Simulation summary

Rh2Si2Tm in I4/mmm by DFT-r2SCAN → V_zz(Rh) -1.18 ×10²¹ V/m², EFG asymmetry parameter η at the Rh site 0.00, V_zz(Si) 0.38 ×10²¹ V/m², EFG asymmetry parameter η at the Si site 0.00
TiV2W in F-43m by DFT-r2SCAN → V/N 15.0 A^3/atom
Sc3SeSi in P21/m by DFT-r2SCAN → average Bader volume of Sc 14.1 Å³, average Bader volume of Si 35.3 Å³, average Bader volume of Se 32.4 Å³
GaRh4Sb3Sr2 in P-4m2 by DFT-r2SCAN → compression modulus 105 GPa
FeMo6Se8 in P1 by r2SCAN shifted to the HSE06 gap → zero-frequency electronic refractive index 4.90, high-frequency relative permittivity 24.0, real refractive index (589 nm) 4.04, long-wavelength refractive-index anisotropy 0.676, birefringence Δn at 589 nm 0.677, threshold energy for direct absorption of 1 per micrometer 0.50 eV
TaVMo6 in Cmmm by DFT-r2SCAN → V/N 15.6 A^3/atom
AsNiO6Sr2 in Fm-3m by r2SCAN+U → density of states at the Fermi energy 0.71 per eV per atom
SrIn2Se4 in Cccm by r2SCAN+rVV10 → d_NN(In–Se) 2.56 Å, d_NN(Sr–Se) 3.23 Å
Ti2Rh9Sn in P4/mmm by DFT-r2SCAN → Ti 3d electron count per atom (filled states) 2.7, band center ε_3d − E_F of occupied Ti states -2.39 eV, Rh 4d electron count per atom (filled states) 8.3, band center ε_4d − E_F of occupied Rh states -2.74 eV, Sn 5s electron count per atom (filled states) 1.4, band center ε_5s − E_F of occupied Sn states -8.03 eV
CrF6Li2Mg in P1 by r2SCAN+U → effective valence band density of states (300 K) 1.5e+21 cm⁻³, energy offset ΔE to the next same-spin valence band 0.98 eV
Ag3AsMo3O13 in P-1 by r2SCAN shifted to the HSE06 gap → zero-frequency electronic refractive index 2.26, high-frequency relative permittivity 5.10, real refractive index (589 nm) 2.39, long-wavelength refractive-index anisotropy 0.129, birefringence Δn at 589 nm 0.166, Abbe coefficient 11
Ag4Al2Mg in I4/mmm by DFT-r2SCAN → absorptive part of the interband relative permittivity at 0.5 eV 49, absorptive part of the interband relative permittivity at 0.75 eV 33, absorptive part of the interband relative permittivity at 1 eV 23, absorptive part of the interband relative permittivity at 1.25 eV 18, absorptive part of the interband relative permittivity at 1.5 eV 20, absorptive part of the interband relative permittivity at 2 eV 24